SOGGA predicts that PdPt$_3$Si$_4$Sr$_2$ (P$\bar{4}$m2, no. 115) has a near-Fermi-level density of states (DOS, window half-width ≈ 0.4 eV) of 0.470 states/eV per atom.
TASK gives TaMo2 (I4/mmm) a near-Fermi-level density of states (DOS, window half-width ≈ 0.4 eV) of 0.418 states/eV per atom.